Q: What does r2SCAN+rVV10 give for a Cu self-adatom on Cu(100) with 25 at.% Sb in the outermost layer (remark: the adatom is metastable, as it's lower once it enters or rearranges the surface; the added element's arrangement is assumed)?
A: The distance to the nearest Cu atom (at its lowest site) is 2.35 Å, the height above the clean surface's outermost atom (at its lowest site) is 1.09 Å, the Bader charge (at its lowest site) is 0.03 e and the magnitude of its Hirshfeld spin moment (at its lowest site) is 0.00 μB.